First-principles data

## diamond-cubic Ge (Fd-3m, no. 227), O_i, growth conditions most conducive to defect formation
r2SCAN with HSE06 band edges results
remark: further charges may be stable
E_form (EF at midgap): 1.24 eV

## K2Na4Be2O5 (P42/mnm, no. 136), V_K, growth conditions most conducive to defect formation
r2SCAN with HSE06 band edges results
remark: further charges may be stable
E_form (EF at midgap): 0.20 eV

## Cu10Te4S13 (Cm, no. 8), F_S, Wyckoff position 4b at (0.37, 0.37, 0.52), most favourable chemical potential limit for the defect
r2SCAN with HSE06 band edges results
remark: further charges may be stable
E_form (EF at midgap): 1.13 eV

## LaAg3P2S8 (C2/c, no. 15), V_La, growth conditions most conducive to defect formation
r2SCAN with HSE06 band edges results
E_form (EF at midgap): 0.52 eV